Calculated properties

an estimate of Ce³⁺'s light (r2SCAN+U ΔSCF and a learned potential's force constants, scaled to measurement) run on calcium pentafluoroaluminate (CaAlF5) (space group P21/c) finished: estimated photon energy of 5d → 4f emission from trivalent cerium = 4.23 eV
r²SCAN run on (10-12)-oriented Re3 Zr4 surface (space group P6/mmm) finished: E_surf = 2.31 J m⁻²
r²SCAN run on Hg2SnGeAs4 (space group I-4), (100) surface finished: molecular CO2 adsorption energy (DFT, r2SCAN) = -0.08 eV
r2SCANh run on Ba8CuZn7As8F8 (space group I-4m2) finished: volume = 21.3 Å3/atom
HSE06 run on Be1 Mg1 Te2 (space group I-42d) finished: computed direct gap Eg^dir = 2.90 eV
rev-vdW-DF2 run on As3 Se2 (space group C2/m) finished: net spin moment = 0.00 μB/atom
r²SCAN run on Cd5 Hg1 O6 (space group C2/m), He_{i} center finished: E_bind (single He interstitial) = -2.15 eV, volume change on inserting one He atom = 17.9 Å3, net spin moment change of the simulation cell after inserting one helium atom = 0.00 Bohr magnetons
TASK run on Al2 Ge1 Mg1 N4 (space group Pmn21) finished: computed electronic band gap = 5.01 eV
r2SCANh run on Cd1 Mg26 Se27 (space group Fm-3m) finished: computed electronic band gap = 2.87 eV
r2SCAN+rVV10 run on Mg2NiZn3 (space group R-3m) finished: G = 64 GPa, E-modulus = 157 GPa
r2SCAN+rVV10 run on Ag2SiSeS2 (space group Imm2) finished: net spin moment = 0.00 μB/atom
r²SCAN run on Hf4NbC5 (space group R-3m), dilute H solute finished: E_sol(H_C) = 0.03 eV, heat of solution of hydrogen on the carbon sublattice at the solubility limit = 0.29 eV, volume change per H atom substituting for C = 0.9 Å3
the study of doping limits (r2SCAN, against HSE06's band edges) run on Ag4 Cd1 S7 Si2 (space group Cc) finished: CBM energy minus n-type Fermi-level pinning energy = 1.34 eV, lowest Fermi level attainable by p-type doping, referenced to the VBM = 0.33 eV, max(n-type doping limit below CBM, p-type doping limit above VBM) = 1.34 eV
HSE06 with spin-orbit coupling where it matters, over all directions run on lanthanum stannate (La2Sn2O7) (space group Fd-3m) finished: me* = 0.36 m_0
r2SCAN+rVV10 run on Ag2HgGeSeS3 (space group Pmn21) finished: bulk elastic modulus = 55 GPa
r²SCAN run on PrBi7Zr6O24 (space group P1) finished: G = 51 GPa, E-modulus = 125 GPa